DFT results

| compound | symmetry | functional | calculated electronic band gap [eV] |
|---|---|---|---|
| LaMnZr2N4 | Cmcm, orthorhombic | HSE06 | 0.0 |
| NbCo4Ir | F-43m, cubic | HSE06 | 0.0 |
| Fr2TlAs | Amm2, orthorhombic | r²SCAN+rVV10 | 0.3 |
| Co2PdPtGe2 | P4mm, tetragonal | HSE06 | 0.0 |
| CaBi2O4 | Imma | HSE06 | 2.4 |
| CaAs2S4 | P1, triclinic | HSE06 | 1.9 |
| Rb2Na2BaBi2 | R-3m | HSE06 | 0.7 |
| Zr3VTe8 | C2/m | HSE06 | 0.0 |